HSE06 gives N in place of O in the a-ZrO2 stack between TiN(001) electrodes, with an added 5.2 O/nm² (interface #1, 2.0 Å from the electrode's outermost atomic layer, first shell of 1 Ti and 2 Zr, 8.6×10¹³/cm²) (remark: one site in one model; only its sign was checked against measurements) a shift in electron barrier height (positive if the EWF increases) of 0.11 eV.